DFT results

wurtzite GaN (P63mc), Mn on Ga's site next to a vacancy of N, net spin 5 μB at charge 0 and 4 μB at charge -1
functional: DD-r2SCAN
remark: such barriers missed their lab check, and real ones can be far lower
classical capture barrier from the configuration-coordinate curves (electron capture at charge 0): 0.04 eV
Marcus capture barrier (electron capture at charge 0): 0.04 eV
Marcus capture barrier (hole capture at charge -1): 2.25 eV